DFT results

NiSi/InAlAs<sub>2</sub>(110) Schottky junction by r2SCAN with HSE06 band edges (remark: this method failed a lab check: a barrier's change between two contacts on one III–V crystal; this method failed a lab check: a barrier's change between two nitrides or other such compounds on Si or Ge) => n-type Schottky barrier 0.38 eV, p-type Schottky barrier 0.98 eV
VRh3 on AlN(0001) by r2SCAN with HSE06 band edges (remark: this method failed its lab check) => n-type Schottky barrier 3.18 eV, p-type Schottky barrier 2.43 eV